Simulation summary

(010)-oriented Br3 Cs1 surface (Pnma, orthorhombic), 13.1 Å slab
functional: PBEsol
surface energy: 0.07 J/m2

(110)-oriented Bi1 Ni1 O4 surface (I41md, tetragonal), 7.1 Å slab
functional: HSE06
remark: doubtful: it includes the strain energy of another functional's geometry
surface energy: 0.76 J/m2